{"compound": "polar orthorhombic hafnium oxide", "space_group": "Pca21", "system": "non-spin-polarized", "method": "r2SCAN", "computed electronic band gap [eV]": 4.9, "experiment": "HfO2 (monoclinic, P21/c): band gap 5.7 eV"}
{"compound": "Sc2WB3", "space_group": "Cmcm", "system": "(010) face", "method": "r2SCAN", "surface energy per unit area [J m-2]": 1.7}